{"formula": "surface-bound AlF on the mixed Al/Co-terminated (110) plane of CoAl", "case": "surface cell area 0.91 nm²", "xc": "rev-vdW-DF2", "remark": "lies above a mixture of thinner and denser layers in rev-vdW-DF2; the program warned about an electronic state", "electron work function at a surface coverage of 4.4 nm⁻² [eV]": 4.31, "layer-averaged Bader charge of the adsorbates at a surface density of 4.4 nm⁻² [e]": 0.75}
{"formula": "Cl-adsorbed Cu(111) (θ = 13.7 Cl/nm², initially adsorbate-free surface)", "case": "0.66 nm² surface cell", "xc": "r2SCAN+rVV10", "remark": "a rebuilt layer, which a real surface needn't reach; this method missed its lab check on level shifts", "Φ [eV]": 6.08, "ΔWF vs. unmodified surface [eV]": 1.14}
{"formula": "one W atom on free-standing pristine monolayer 1T-TiS2", "case": "where it lands, in a periodic sheet of 48 atoms", "xc": "r2SCAN+rVV10", "work function on the side with the atom [eV]": 5.41}
{"formula": "TaAs", "sg": "I4_1md, no. 109", "case": "unsupported Ø 1.24 nm nanowire with [100] axial orientation, made, modeled as a periodic Ta12As12 cell of 24 atoms", "xc": "PBEsol on rescaled r2SCAN geometries", "remark": "this method missed its lab check on elements' work functions; partly reconstructed from the ideal cut", "work function Φ [eV]": 4.32}
{"formula": "Cl-covered CoSi(100) surface with Co/Si termination (atomic Cl adlayer)", "case": "surface cell area 1.17 nm²", "xc": "rev-vdW-DF2", "electron work function at a surface coverage of 0.9 nm⁻² [eV]": 4.94, "layer-averaged Bader charge of the adsorbates at a surface density of 0.9 nm⁻² [e]": -0.65, "electron work function at a surface coverage of 3.4 nm⁻² [eV]": 5.38, "layer-averaged Bader charge of the adsorbates at a surface density of 3.4 nm⁻² [e]": -0.63, "electron work function at a surface coverage of 5.1 nm⁻² [eV]": 5.61, "layer-averaged Bader charge of the adsorbates at a surface density of 5.1 nm⁻² [e]": -0.62}
{"formula": "Ru", "sg": "P6_3/mmc, no. 194", "case": "freestanding 1.07 nm thick membrane with (0001) surface orientation, made, thickness: 5 atomic layers, adsorbate: O (ordered, top side only), coverage: 7.9 atoms/nm²", "xc": "PBEsol on rescaled r2SCAN geometries", "remark": "this method missed its lab check on elements' work functions", "WF (avg. of top and bottom faces) [eV]": 5.42}
{"formula": "SiH on Mo(110)", "case": "surface cell area 1.12 nm²", "xc": "rev-vdW-DF2", "electron work function at a surface coverage of 8.0 nm⁻² [eV]": 4.55, "layer-averaged Bader charge of the adsorbates at a surface density of 8.0 nm⁻² [e]": -0.19, "electron work function at a surface coverage of 10.7 nm⁻² [eV]": 4.34, "layer-averaged Bader charge of the adsorbates at a surface density of 10.7 nm⁻² [e]": -0.15, "electron work function at a surface coverage of 12.5 nm⁻² [eV]": 4.26, "layer-averaged Bader charge of the adsorbates at a surface density of 12.5 nm⁻² [e]": -0.14}
{"formula": "Al3Sc", "sg": "Pm-3m", "case": "free-standing 1.55 nm diameter [110] nanowire, 64 atoms per repeat, as Al48Sc16", "xc": "DFT (r2SCAN)", "remark": "this method missed its lab check on elements' work functions", "work function Φ [eV]": 3.97}